Y3Sc5N8 (space group C2/m), As substituting for N (site 1 of 4), 1 in 16 by HSE06 (remark: doubtful: it includes the strain energy of another functional's geometry) => ΔE_sub 3.82 eV
perovskite CaFeO3 (space group No. 62) by r²SCAN => net magnetization 0.78 μ_B/atom
Ba4BrFN2 (space group No. 166), C substituting for N, 1/8 substitution by r2SCAN+D3(BJ) => ΔE_sub 3.62 eV
BeS4Zn3 (space group No. 121), Hg substituting for Zn (site 1 of 2), 1/15 substitution by HSE06 => calculated largest energy gap near the Fermi level 3.613 eV, calculated energy gap between occupied and unoccupied states 3.613 eV
Hg2S3TeZn2 (space group No. 6), P substituting for S (site 3 of 6), 1/12 substitution by LDA => calculated energy gap between occupied and unoccupied states 0.000 eV
HfAuN (space group R-3m) by SevenNet-l3i5 (machine-learned potential) => volume per atom 16.5 Å3/atom
Ga3MgSn4Sr2 (space group No. 21), neutral Ga vacancy (5-fold site), 30-atom simulation cell, with respect to the elemental phases by HSE06 (remark: doubtful: it includes the strain energy of another functional's geometry) => E_f 0.20 eV
F6FrOs (space group No. 148), neutral native F interstitial, 24-atom simulation cell, with respect to the elemental phases by GGA-PBEsol => E_f 0.37 eV
Mg2STe (space group No. 156) by GGA-PBEsol => bulk modulus B 44 GPa
CdSe4TeZn4(100) slab (space group No. 119), slab thickness = 6.2 Å by r²SCAN => average distance from each atom to its closest neighbor 2.460 Å, separation of the film's two opposite outermost atomic planes 4.665 Å, shortest nearest-neighbor distance 2.409 Å
NbRhP (space group Pnma), neutral Nb vacancy, 24-atom cell by r²SCAN => density of states N(E) averaged over approximately EF ± 0.4 eV 0.474 states/eV per atom
TaW2Mo8 (space group C2/m), (001) surface, 11.9 Å film by PET-MAD-S 1.6 (machine-learned potential) => E_surf 3.48 J/m^2
CNb6P2 (space group No. 12) by HSEsol => calculated electronic band gap 0.00 eV
Hf2IrTa (space group No. 123), neutral Ir vacancy, 32-atom simulation cell, with respect to the elemental phases by r²SCAN => E_f 2.33 eV
Ba4SiCl4 (space group C2/m), (010) surface, 9.3 Å film by MS1 => electron affinity 1.59 eV
RhTa (space group No. 129), neutral Rh vacancy, 32 atoms per supercell by r²SCAN => density of states N(E) averaged over approximately EF ± 0.4 eV 0.798 states/eV per atom